Computed values

Formula & Case & Theory & Remark & Common logarithm of the reaction frequency per free site in s⁻¹ at 25 °C, gas supplied at 1 Torr & Common logarithm of the reaction frequency per free site in s⁻¹ at 250 °C, gas supplied at 1 Torr & Common logarithm of the reaction frequency per free site in s⁻¹ at 600 °C, gas supplied at 1 Torr & log10 of the rate constant (s⁻¹) from the adsorbed state at 25 °C & log10 of the rate constant (s⁻¹) from the adsorbed state at 250 °C \\
\hline
Si(111) with one H on each top Si atom & etch step (*Si)3SiH + HCl(g) → (*Si)3SiCl + H2(g) (HCl replacing H), simulation cell with a 1.15 nm² cross-section parallel to the surface & transition-state theory on HSE06-D3(BJ)//r2SCAN+rVV10 & r2SCAN+rVV10 missed its lab check on barriers & -17.5 & -8.6 & -3.8 & -11.2 & -1.4 \\